Compound	Space group	Case	Functional	Result
IrTiGe(001) slab	Pnma	14.7 Å thick	r2SCAN meta-GGA	mean density of states in a window of roughly ±0.2 eV centred on EF 0.651 states/eV per atom
IrY6O12	R-3	-	HSE06 hybrid DFT	lattice constant a 9.733 Å; cell length c 9.308 Å
TaWMo2N4	C2	neutral C interstitial, 24-atom cell	HSE06 hybrid DFT	mean density of states in a window of roughly ±0.4 eV centred on EF 0.318 states/eV per atom
TaNb2SiC4	P3m1	neutral C interstitial, 32-atom cell	HSE06 hybrid DFT	mean density of states in a window of roughly ±0.4 eV centred on EF 0.274 states/eV per atom